First-principles data

crystal  space group  functional  calculated least direct gap [eV]
TcTaTe4  Pc, #7  HSE  1.21